β-bismuth tetratitanate, Pb-for-Bi substitution (Pb_Bi), 1/4 substitution | GGA-PBE (remark: doubtful) | total magnetic moment per cell: 0.334 μB | maximum local spin moment: 0.046 μB
Sr2HfTiO6 in No. 87, Ta-for-Hf substitution (Ta_Hf), 1/4 substitution | revPBE (remark: doubtful) | total magnetic moment per cell: 0.260 μB | maximum local spin moment: 0.046 μB
C, B substituting for C in a sheet, under +2% of biaxial strain in its plane, 12.5% B | DFT-LDA (remark: doubtful) | total magnetic moment per cell: 0.110 μB | maximum local spin moment: 0.010 μB
cubic lithium bismuthide, neutral Bi vacancy (V_Bi), 32 atoms/cell | DFT-LDA (remark: doubtful: the moment doesn't fit the electron count, so bands are partly filled on this k-mesh) | total magnetic moment per cell: 0.526 μB | maximum local spin moment: 0.015 μB
Al2CS in R3m, Cl substituting for S, 1 in 7 | rVV10 (remark: doubtful) | total magnetic moment per cell: 0.096 μB | maximum local spin moment: 0.002 μB
Sn2SSe3 in No. 164, Cl-for-Se substitution (Cl_Se) (site 3 of 3), 5.56% Cl substitution | HSE06+D3(BJ) (remark: doubtful) | total magnetic moment per cell: 0.500 μB | maximum local spin moment: 0.048 μB
olivine-type Mn2SiS4 in No. 62, Au-for-Mn substitution (Au_Mn) (site 2 of 2), 1/8 substitution | GGA-PBEsol | total magnetic moment per cell: 33.99 μB | maximum local spin moment: 4.292 μB
BiRuAl2O6 in No. 146, Mn-for-Al substitution (Mn_Al) (site 2 of 2), 12.5% Mn substitution | vdW-DF-cx | total magnetic moment per cell: 5.904 μB | maximum local spin moment: 2.723 μB
Al4AsP3 in P-43m, neutral As interstitial, 32-atom cell | GGA-PBEsol (remark: doubtful: the moment doesn't fit the electron count, so bands are partly filled on this k-mesh) | total magnetic moment per cell: 0.849 μB | maximum local spin moment: 0.114 μB
Si3CGe2 in P3m1, neutral Ge vacancy (site 1 of 4), 36-atom cell | PW91 | total magnetic moment per cell: 0.013 μB | maximum local spin moment: 0.001 μB
Na2Ga2Se3 in No. 12, Cl-for-Se substitution (Cl_Se) (site 1 of 2), 1/12 substitution | PBE+D3 (remark: doubtful: the moment doesn't fit the electron count, so bands are partly filled on this k-mesh) | total magnetic moment per cell: 0.875 μB | maximum local spin moment: 0.301 μB
KAuCl4 (potassium tetrachloroaurate(III)) in No. 14, neutral Au self-interstitial (Au_i), 24 atoms/cell | MS2 (remark: doubtful) | total magnetic moment per cell: 1 μB | maximum local spin moment: 0.424 μB
SnSiO4 in No. 65, neutral Sn vacancy (V_Sn), 24-atom supercell at +2% (001) epitaxial strain, {001} in tetragonal indexing | r2SCAN meta-GGA (remark: doubtful: the moment doesn't fit the electron count, so bands are partly filled on this k-mesh) | total magnetic moment per cell: 2.416 μB | maximum local spin moment: 0.293 μB
WO3 (tungsten(VI) oxide) in No. 221, neutral O vacancy (V_O), 32 atoms/cell | r2SCAN meta-GGA (remark: doubtful: the moment doesn't fit the electron count, so bands are partly filled on this k-mesh) | total magnetic moment per cell: 0.665 μB | maximum local spin moment: 0.147 μB
GaBP2 in No. 160, neutral P vacancy (V_P) (next to 3 B and 1 Ga), 28 atoms/cell | GGA-PBEsol (remark: doubtful) | total magnetic moment per cell: 1.001 μB
BaSrZrTiO6 in F-43m, neutral O interstitial, 30-atom cell | vdW-DF | total magnetic moment per cell: 2 μB | maximum local spin moment: 1.112 μB